Calculated properties

With PBEsol ΔSCF on HSE06 geometries, we obtain for a Si atom (bonded to 3 Si at 2.35 to 2.50 Å; 2.0 Å from the defect's centre; 7.6 Å into the Si0.75Ge0.25 from the other interface) at a Si vacancy (charge -1; spin moment 1 μB; 7.6 Å into the Si0.75Ge0.25 from the interface) in a stack of pseudomorphic Si0.75Ge0.25/Si(001) (remark: atoms' shifts narrowly missed their lab check; one small model of the interface; includes a move of the unpaired electrons, which photoemission may not show; the frozen core made Si's shifts 12% too large in test molecules) a final-state contribution to the Si 2p core-level shift relative to the same atom without the defect of -0.46 eV.